α-quartz SiO<sub>2</sub>(0001) slab with geminal silanols at 9.7 per nm², band of the O-H stretch of hydrogen-bonded OH bonded to Si (3 modes per cell) at the reacting site after the step O-H* + HfCl4 → O-HfCl3* + HCl, 1.4 nm² cell; PBEsol (remark: not checked against measurements; the product may have lower forms); infrared intensity (per cell, field normal to the surface): 17 km/mol
2×1-reconstructed (100) face of silicon with one hydrogen atom chemisorbed on every dimer atom, band of the skeletal bend at CH bonded to two C and Ru (mixed with the skeletal bend at Ru bonded to five C and two Si; bend of CH bonded to two C and Ru; the higher in wavenumber of 2 such; one mode per cell) at the reacting site after the step Si-H* + Ru(EtCp)(dmpd) → Si-Ru(EtCp)* + Hdmpd (dmpd = 2,4-dimethylpentadienyl), 1.2 nm² cell; PBEsol (remark: not checked against measurements; the product may have lower forms); infrared intensity (per cell, field normal to the surface): 0.2 km/mol